{"formula": "MoWN2", "sg": "P-3m1", "case": "1 + 1 superlattice", "xc": "SCAN", "density of electronic states g(E) within roughly 0.4 eV on either side of the Fermi level [states/eV per atom]": 0.439}
{"formula": "Fe₂PtPd", "sg": "Pmmm, orthorhombic", "xc": "DFT (PBEsol)", "density of electronic states g(E) within roughly 0.4 eV on either side of the Fermi level [states/eV per atom]": 0.729, "spin polarization near the Fermi level [%]": -46.92, "highest spin moment of any atom [Bohr magnetons]": 2.937}
{"formula": "TaSbNb₂C₂S₂", "sg": "Pmm2, orthorhombic", "case": "1/1 superlattice", "xc": "SevenNet-0 (machine-learned potential)", "remark": "doubtful: it relaxed to a cell whose proportions differ from the given one's by over 8%", "volume [Å^3/atom]": 16}
{"formula": "CdZn₃SeSTe₂", "sg": "P3m1, trigonal", "case": "1/1 superlattice", "xc": "Stillinger-Weber (force field)", "bulk modulus B [GPa]": 74}
{"formula": "AlGaPAs", "sg": "R3m, rhombohedral", "xc": "DFT-LDA", "me* [m₀]": 0.10}
{"formula": "Ti₂Nb₂Si₃Pd", "sg": "Pmmm, orthorhombic", "xc": "PET-OMAD-S (machine-learned potential)", "volume [Å^3/atom]": 15}
{"formula": "HfTiTaNbN₄", "sg": "P2, monoclinic", "case": "2/2 superlattice", "xc": "DFT (r2SCAN)", "density of electronic states g(E) within roughly 0.4 eV on either side of the Fermi level [states/eV per atom]": 0.382}
{"formula": "InSn", "sg": "P4/mmm, tetragonal", "case": "1/1 superlattice", "xc": "DFT-LDA", "density of electronic states g(E) within roughly 0.4 eV on either side of the Fermi level [states/eV per atom]": 0.518, "Drude plasma energy ħω_p averaged over directions [eV]": 9.670, "intraband plasma frequency ωp (E ∥ ab) [eV]": 9.747, "ħω_p,c [eV]": 9.515, "directionally averaged resistivity–mean free path product [10⁻¹⁶ Ω m²]": 7.354, "ρλ perpendicular to the c-axis [10⁻¹⁶ Ω m²]": 7.269}
{"formula": "Co₄NiPtCu₂", "sg": "P2/m, monoclinic", "case": "2/2 superlattice", "xc": "DFT (PBEsol)", "magnetization M [Bohr magnetons per atom]": 0.9}
{"formula": "MoS2", "case": "sheet, two layers, turned 180°, S over S", "xc": "LDA (VWN)", "calculated band gap [eV]": 1.5}
{"formula": "CsKAl₂F₈", "sg": "P-4m2, tetragonal", "case": "1/1 superlattice", "xc": "DFT (r2SCAN)", "volume [Å^3/atom]": 18}
{"formula": "LaTeF", "sg": "P63mc", "xc": "DFT (PBEsol)", "remark": "doubtful", "me* [m₀]": 1.34}